| Crystal | Symmetry | Case | Theory | Remark | Result |
|---|---|---|---|---|---|
| ordered Hf0.5Zr0.5TaSe4 | - | neutral selenium monovacancy (V_{Se}) (next to 2 Hf and 1 Ta) in a sheet, 36-atom cell, from the pure elements | r2SCAN+SOC | doubtful: it includes the strain energy of another functional's geometry | formation energy E_f 2.67 eV |
| (100)-oriented Cu2ZrSi2 surface | I4/mmm | 5.6 Å film | r2SCAN | - | γ_surf 1.87 J/m^2 |
| (11-20)-oriented V2NbC2 surface | R-3m | 10.5 Å film | SevenNet-0 (machine-learned potential) | - | γ_surf 2.81 J/m^2 |
| PdMnO4 | P2_1/c | neutral oxygen monovacancy (V_{O}) (next to 2 Mn and 1 Pd), 36-atom cell, from the pure elements | HSE06 | doubtful: it includes the strain energy of another functional's geometry | formation energy E_f 1.38 eV |
| Rh5Y4Mg | P4/mmm | titanium-on-yttrium substitution (Ti_{Y}) (14-fold site), 1 in 16 | PET-OMat-S (machine-learned potential) | - | substitution energy E_sub 0.38 eV |
| (11-20)-oriented ordered Ga0.75Al0.25As surface | P3m1 | 8.0 Å film | PBEsol | - | ionization potential (IP) 5.30 eV |
| (010)-oriented NpLi2Na2O5 surface | Cm | 9.0 Å film | PBEsol | - | ionization potential (IP) 2.87 eV |
| CuZrLa | Cmcm | - | r2SCAN+D3(BJ) | - | ΔEf -0.03 eV per atom |
| Si2CGe | Cm | neutral silicon monovacancy (V_{Si}) (site 6 of 8), 48-atom cell | HSE12 | - | mean density of states in a window of roughly ±0.4 eV centred on EF 0.160 states/eV per atom |
| (001)-oriented Zr2YN3 surface | I4/mmm | 13.9 Å film | TM | doubtful: it includes the strain energy of another functional's geometry | γ_surf 1.84 J/m^2 |
| (101)-oriented ThAsS surface | P4/nmm | 3.6 Å film | r2SCAN | - | γ_surf 0.93 J/m^2 |
| LiNbO3-type ZnGeO3 | R3c | - | r2SCAN | - | reciprocal of the direction-averaged inverse hole effective mass 2.457 m₀ |
| MgCa4S5 | Immm | - | PBEsol | - | reciprocal of the direction-averaged inverse hole effective mass 0.483 m₀; isotropic shear modulus μ (Hill approximation) 42.33 GPa; Hill Young's modulus EH 104.0 GPa; Poisson's ratio (Voigt–Reuss–Hill average) 0.229; polycrystalline longitudinal sound velocity 6.713 km s⁻¹; vt (polycrystal) 3.980 km s⁻¹ |
| (010)-oriented AuLaSrSTe2 surface | Cmcm | 14.4 Å film | PBEsol+D3(BJ) | doubtful: it includes the strain energy of another functional's geometry | γ_surf 0.97 J/m^2 |
| Ge2Si | Cm | gallium-on-silicon substitution (Ga_{Si}) (site 2 of 4), 4.17% Ga | PBEsol | - | computed electronic gap between occupied and empty levels 0.000 eV |
| Ag2SnS2Se | Cmc21 | (100) surface, 18.3 Å film | vdW-DF3-opt1 | - | ionization potential (IP) 5.44 eV |